Computed values

Crystal & Symmetry & System & Method & Remark & Elastic strain energy [meV atom⁻¹] \\
\hline
zinc-blende gallium(III) nitride & F$\bar{4}$3m & +1.5% isotropic strain within the (001) plane & PBE+D3(BJ) & doubtful: it includes the strain energy of another functional's geometry & 7.052 \\